Simulation summary

BEEF-vdW predicts that YAg2Si2 (Fmmm, orthorhombic) has a density of states within about 0.4 eV of the Fermi level of 0.237 states/eV per atom.